Computed values

At the RPBE//r²SCAN+rVV10 level, the etch step (*Ge)(*GeH)(*Si)Si(OH) + HBr(g) → (*Ge)(*GeH)SiBr(OH) + *SiH (HBr breaking the Si-Si back bond) on slab of Si0.5Ge0.5(100) with OH and H bonded to the Si and Ge atoms of each dimer, respectively, on alternating sides of the row (central Si, starting bonds to O/Si/Ge/Ge = 1.66/2.36/2.40/2.47 Å, dissociation of the 2.36 Å bond, 1.22 nm² per cell) (remark: not checked against measurements; one random arrangement of the alloy) shows an energy change on adsorption of the intact reactant (negative if bound) of -0.09 eV.
At the HSE06 ΔSCF on r²SCAN+rVV10 geometries level, an N atom (in C6H17HfN2Se; bonded to 2 C and Hf; one of 2 alike) of the adsorbed product of the step O-Hf(NEtMe)3* + H2Se → O-Hf(NEtMe)2(SeH)* + HNEtMe (earlier: Hf(NEtMe)4 binds at O-H and loses NEtMe as HNEtMe) on α-cristobalite SiO2(101) with 4.9 single silanols per nm² (coverage 0.61 per nm²) (remark: its lab check passed, but had no case like this; the product may have lower forms) shows a N 1s binding energy (referenced to the vacuum level of the adsorbate-free surface, calibrated to one measured line) of 402.80 eV.